Simulation summary

tungstenite (tungsten disulfide) (P63/mmc, hexagonal), pair made of a sulfur vacancy and interstitial hydrogen, 2H polytype, at the measured lattice, charge +1, C3v symmetry, local vibrational mode: the 2nd highest of 2, 2-fold degenerate / PBEsol / harmonic frequency ω 827 cm⁻¹